First-principles data

Nd3ErO6 (space group No. 148) | r2SCAN | density 7.01 g/cm³ | energy above competing phases -5 meV/atom